Calculated properties

| compound | case | theory | remark | specific surface energy (mean of both faces) [J m⁻²] | relative energy with the bulk monoclinic (P21/c) phase set to zero [meV per cation] | magnitude of the vacuum-level offset between the two faces [eV] |
|---|---|---|---|---|---|---|
| a free-standing (111) film of 8 cation layers cut from cubic P-43m HfO2 | bare, held to its symmetry | LDA on r2SCAN+rVV10 geometries | not checked against measurements; keeps its phase only while its symmetry is held | 1.4 | 373.2 | 0.04 |